Calculated properties

HSE06 run on Na2PdO2 (space group Immm), Na-on-Pd antisite finished: transition level above valence band (0/-1) = 0.75 eV, transition level below conduction band (0/-1) = 2.36 eV
HSE06 run on Sr3MgPtO6 (space group R-3c), Mg-on-Pt antisite (remark: further charges may be stable) finished: transition level above valence band (0/-1) = 0.79 eV, transition level below conduction band (0/-1) = 3.70 eV, transition level above valence band (-1/-2) = 0.87 eV, transition level below conduction band (-1/-2) = 3.62 eV
r²SCAN run on Ca2YGa8 (space group Immm), (114) surface, Ga termination above Ga, Ga and Ca finished: surface energy = 0.8 J/m2
r2SCAN+rVV10 run on RbHgSbSe3 (space group P21/c), (010) surface, half a plane of Hg termination above RbSe finished: outer atoms move out from slab middle (Hg) = -0.76 Å
HSE06 run on CsAu2F7 (space group C2/c), F vacancy defect, Wyck. 8f, x/a = 0.13, y/b = 0.03, z/c = 0.05 finished: transition level above valence band (+1/0) = 1.68 eV, transition level below conduction band (+1/0) = 2.33 eV, transition level above valence band (0/-1) = 3.32 eV, transition level below conduction band (0/-1) = 0.69 eV
PBE0 run on alpha-quartz SiO2 (space group P3221), As–F defect pair (As_Si–F_O) finished: transition level above valence band (+2/0) = 2.17 eV, transition level above valence band (0/-2) = 7.36 eV
r2SCAN+rVV10 with HSE06 band edges run on Ag2InAlSe4 (space group I-4), Cr replacing In finished: zero phonon line (electron capture at charge +1) = 1.11 eV, relaxation energy (electron capture at charge +1) = 0.24 eV, mean phonon energy (electron capture at charge +1) = 25 meV, lower bound on the Huang Rhys factor (electron capture at charge +1) = 9.8, classical barrier to nonradiative capture (electron capture at charge +1) = 0.80 eV, emission peak if radiative (electron capture at charge +1) = 0.87 eV
HSE06 run on CdZn2Te3 (space group Cc), N replacing Te, Wyckoff site 4a, x = 0.11, y = 0.42, z = 0.37 finished: transition level above valence band (0/-1) = 0.06 eV, transition level below conduction band (0/-1) = 1.96 eV